Computed values

RPBE run on Ni4GaGeSi2 (space group Pm), (011) surface finished: adsorption energy of H by RPBE = -0.47 eV